Calculated properties

| compound | space group | system | method | remark | result |
|---|---|---|---|---|---|
| zinc blende Zn0.67Mg0.33O with Zr on 4.17% of the cation sites and compensating vacancies on 4.17% of the cation sites | - | stress-free, one quasi-random Zn28Mg16Zr2O48 cell | r²SCAN+rVV10 | not checked against measurements | ΔE vs. wurtzite (B4) 35.5 meV per formula unit |
| interstitial O in amorphous In-Zn oxide (In:Zn = 1:1) | - | at a site where it rests at charge 0 as a peroxide ion, with O bonded to In at 2.19 Å, In at 2.23 Å, In at 2.30 Å, and O bonded to Zn at 1.99 Å, In at 2.27 Å, Fermi level at the conduction band minimum, against ½O2 | DFT-HSE06 | a learned potential made the glass; not checked against measurements, and a related check on crystals missed; one site in one model; includes a lasting rearrangement of the glass | E_f (q = -2) -0.51 eV |
| clean NiAl(110) surface | - | ordered monolayer of the alcohol C12H26O (R-OH → RO* + ½ H2, R = dodecyl), 2-molecule cell, 3.46 molecules/nm² | optB88-vdW on rev-vdW-DF2 geometries | this kind of calculation missed its lab check; such changes were mostly too negative; noisy by about 0.05 eV | overlayer-induced change in work function ΔW -1.80 eV |
| interstitial-type O defect near the boundary of non-crystalline HfO₂ on non-crystalline In₃GaZn₂O₈ | - | 0.3 Å into the amorphous In3GaZn2O8 from interface 2, bonded to 1 Hf + 1 In + 1 O at charge 0, bonded to 2 Hf + 1 In at charge -2, Fermi level at the VBM of amorphous In3GaZn2O8, against O2 molecules | DFT-r2SCAN | one site in one model; not converged with the cell's size; its depth differs with its charge; not checked against measurements | E_f (q = -1) 2.45 eV |
| the aqueous oxidation of the Ge-Ge bond of Ge(SiH3)2(OH)-GeH3 (a cluster model of SiGe) by H2O2 | - | 3 further explicit waters, etchant at 1 mol/L, one-step oxidation | ωB97M-V/SMD//B3LYP-D4 | this method missed its lab check; the change with temperature is unreliable; ωB97M-V's barriers for Ge and SiGe are far above those from measured etch rates | log10 of the reaction rate per bond in 1/s from the Eyring equation at 80 °C with 1 M etchant -10.9 |
| clean Cu₂O(111) | - | C atom (bonded to O and Mo, and to Cu of the surface) of intact adsorbed Mo(CO)6, coverage 0.81 × 10¹⁴ cm⁻² | HSE06 ΔSCF on r²SCAN+rVV10 geometries | not checked against measurements; another termination may be more stable; the surface is metastable, as it has a lower form; partly dissociated, with a bond stretched by over 18%; includes a rearrangement of the slab; a bond of the surface opens; less sure, as electrons probably drifted into a level that the hole pulls down | core-level C 1s binding-energy shift relative to C bonded to O and Mo in gaseous hexacarbonylmolybdenum -1.53 eV |
| clean MgO(100) | - | F atom (bonded to Cl) of intact adsorbed ClF3, coverage 0.71 × 10¹⁴ cm⁻² | PBEsol ΔSCF on r²SCAN+rVV10 geometries | its lab check passed, but had no case like this; at best metastable, as a reacted form is lower; less sure, as electrons probably drifted into a level that the hole pulls down | F 1s BE (vs. E_vac of the adsorbate-free surface, one-point calibration to experiment) 688.53 eV |
| NiCl₂(101̄4) with an extra NiCl₂ formula unit | - | reaction Ni* + TMEDA(g) → Ni(TMEDA)* (TMEDA = tetramethylethylenediamine) at the added Ni atom (originally bonded to 4 Cl), lateral cell area of 1.44 nm² | ωB97M-V//r²SCAN+rVV10 | not checked against measurements | ΔE_rxn for the ligand-uptake step -3.01 eV |
| the aqueous cleavage of the Si-C bond of Si(OH)3-CH3 (a cluster model of a low-k organosilicate) by water | - | 1 further explicit water, in pure water, direct path with no adduct | PBE0-D3(BJ)/SMD//B3LYP-D4 | this method missed its lab check | maximum Gibbs energy rise from the reactants or any minimum to a later transition state at 25 °C 199.2 kJ/mol; decadic logarithm of the Eyring–Polanyi rate per bond in s⁻¹ at 25 °C in neat water -22.1 |
| a-In–Ga–Zn–O with cation ratio In:Ga:Zn = 5:1:6 | - | O atom (bonded to 2 In and 1 Ga; to 3 In without the defect; 3.32 Å from the defect) at interstitial H (charge +1; as a hydroxyl; nearest metals Zn at 2.4 Å, Zn at 2.4 Å, In at 2.6 Å, Ga at 2.7 Å and In at 2.9 Å) | LAK on r²SCAN geometries | such values missed their lab check; a learned potential made the glass | oxygen-17 quadrupolar coupling C_Q 4.37 MHz |
| MgZn3Se4 | P-43m | interstitial Al, an ordered alloy | r²SCAN with HSE06 band edges + a hydrogenic model with r²SCAN's band mass | a lower state may be missing; the guest may have taken a host atom's site; the host's gap may be too narrow | ε(+1/0) − Ev 2.61 eV; Ec − ε(+1/0) 0.03 eV |
| alpha-Al₂O₃ | - | Y–Mg complex (Y_Al–Mg_Al), charge +1, spin 1, about C1 symmetry, nucleus: O with 3 Al at 1.89 to 1.95 Å, 1 O at 2.16 Å and 1 Mg at 2.41 Å, 2.76 Å from the atom with the most spin | r²SCAN on HSE06 geometries | in a test radical the isotropic part was over 25% off the all-electron value | isotropic hyperfine interaction with the oxygen-17 nucleus -43.7 MHz; anisotropic ¹⁷O hyperfine coupling constant b (A∥ = a + 2b) -44.3 MHz |
| HCl-dosed m-WO₃(001), initially clean, at an uptake of 0.9 HCl nm⁻² | - | lateral cell area of 1.08 nm² | r²SCAN+rVV10 | - | vacuum-level shift ΔE_vac from the unmodified surface, with the slab-interior potential as reference 0.19 eV |
| molybdenum at the Σ3 (112)[11̄0] symmetric tilt grain boundary in fcc copper | - | optimal segregation site, A = 0.63 nm² per solute atom | DFT-r2SCAN | - | shortest Mo-Cu distance from the solute 2.55 angstrom; Bader charge of solute Mo 0.57 e; Hirshfeld magnetic moment of the Mo solute 0.83 Bohr magnetons; V_Vor(Mo solute) 12.5 Å^3 |
| a shorted capacitor of polar (Pca21) Hf0.5Zr0.5O2 (111) between Pt(111) electrodes | - | 6 cation planes thick, ordered alloy, fcc Pt strained to fit the film, abrupt single-domain model, polarization counted from cubic fluorite, with La in place of all the outermost cations and 1/2 O removed for each outermost cation at its top interface, polarized away from the top interface | RPBE on r²SCAN+rVV10 geometries | not checked against measurements | out-of-plane electric field in the film (negative when opposite to the polarization) -6.5 MV/cm |
| electron-induced loss of a singly charged fluorine cation from gas-phase WF₄(NH₂) leaving neutral WF₃(NH₂) and 2 free electrons | - | - | CCSD(T)//ωB97X-D3(BJ) | not checked against measurements | Eth (thermochemical, 0 K) 22.51 eV |
| aqueous cleavage of the Si-C bond of Si(OH)2-CH2 in the ring Si(OH)2CH2(SiH2CH2) (a cluster model of SiC or SiCO) by acid hydrolysis with H3O⁺ | - | 3 additional explicit solvent waters, etchant standard state 1 mol/L, alternative (non-minimum) pathway, dissociative | PBE0-D3(BJ)/SMD//B3LYP-D4 | this method missed its lab check; rough, as a constrained structure stands in for a saddle; probably too high, as the hydronium must stay beside the bond | maximum Gibbs energy rise from the reactants or any minimum to a later transition state at 25 °C 106.3 kJ/mol |
| OH-terminated α-cristobalite SiO₂(101) with 4.9 single Si-OH groups per nm² | - | band of the twist of CH2 bonded to two C (mixed with the rock of CH3 bonded to C; one mode per cell) at the reacting site before the step O-Ru(EtCp)* + N2H4 → O-Ru(NHNH2)* + EtCpH (earlier: Ru(EtCp)(dmpd) binds at O-H and loses dmpd as Hdmpd; dmpd = 2,4-dimethylpentadienyl), lateral cell size 1.6 nm² | rev-vdW-DF2 | such values missed their lab check in r2SCAN+rVV10 | wave number (harmonic) 1242 cm⁻¹ |
| association complex formed by Ni(CH₂CHCH₂)₂ and Ga(CH₃)₃ in the gas phase before they exchange ligands to yield Ni(CH₂CHCH₂)(CH₃) and Ga(CH₂CHCH₂)(CH₃)₂ | - | S = 0 | PBE0-D3(BJ)//ωB97X-D3(BJ) | not checked against measurements | H(298 K) − ΣH(free reactants, 298 K) -17.3 kJ/mol |
| MoO₂I adsorbed on the Mo (111) facet | - | - | rev-vdW-DF2 | a pose with a barely broken bond is lower; some starts fell apart, so it may be short-lived | ΔE_ZPE,ads 0.03 eV; net Bader charge of the adsorbate -1.76 e; ΔΦ (after minus before adsorption) at one adsorbate per 1.2 nm² 0.27 eV; highest harmonic vibrational frequency of the adsorbate 541 cm⁻¹ |
| gas-phase dissociative ionization e⁻ + SnH2(NMe2) → SnH2 + NMe2⁺ (rearranged) + 2 e⁻ | - | - | CCSD(T)//ωB97X-D3(BJ) | not checked against measurements | Eth (thermochemical, 0 K) 7.35 eV |
| amorphous In-Ga-Zn oxide (In:Ga:Zn = 2:1:1) | - | In atom (bonded to 5 O; 2.61 Å from the defect) at an O vacancy with one H 2.6 Å away (charge -1; as H on metal; the missing O was bonded to 3 In; the metals nearest to the vacant site are In at 1.7 Å, In at 1.8 Å, In at 2.3 Å, In at 3.1 Å and Ga at 3.4 Å) | HSE06 on r²SCAN geometries | such values missed their lab check, which had only other elements; a learned potential made the glass; it may ionize in a larger cell; metals trap two of the electrons, and in HSE06 such forms are almost never as stable as charge +1 | indium-115 quadrupolar coupling C_Q -257 MHz |
| GaN | - | Ru interstitial (Ruᵢ), charge 0, atom: Ru with 3 N at 1.82 to 2.25 Å and 6 Ga at 2.25 to 2.73 Å, part of the defect | HSE06 ΔSCF on r²SCAN geometries | such values missed their lab check, which had only other elements; the ground state's spin is unsure | Ru 3d binding energy minus that of ruthenium substituting for gallium in charge state +1 -3.53 eV |
| Ga DB (N_3 back-bonds) with added H, SiO₂ on polar GaN, near-interface | - | 0.6 Å deep in GaN, interface 1, Ga-face (0001) GaN/SiO₂ | DFT-r2SCAN | one site in one model; a lower structure may be missing; a form with H as a separate proton is probably lower; not checked against measurements | H binding energy at fixed charge state q = 0 (free-atom reference, positive = bound) 3.34 eV; Eb vs. free H atom (EF = EV of GaN, positive when bound) 1.10 eV |